Simulation summary

We ran r2SCAN on Zr4InSn in P4/mcc and found that its average imaginary part of the interband relative permittivity (800–2500 nm) is 29. When NbRu6Al5 in Immm is calculated with r2SCAN, the average imaginary part of the interband relative permittivity (800–2500 nm) is 31.